Formula  Case  Functional  Remark  Removal energy at the easiest site found, with any ligands taken from the surface [eV]
HF-adsorbed Si(100) (θ = 3.4 HF/nm², clean starting surface: p(2×2), buckled dimers)  removal of one surface atom as SiF2(g), surface unit cell of 1.18 nm²  r²SCAN+rVV10  not checked against measurements; an upper bound  5.36
Cl/Cu(100) with 11.8 Cl atoms nm⁻² adsorbed on the originally clean surface  removal of one surface atom as Cu(g), surface unit cell of 1.01 nm²  rev-vdW-DF2//r²SCAN+rVV10  not checked against measurements; a rebuilt layer, which a real surface needn't reach; an upper bound  4.40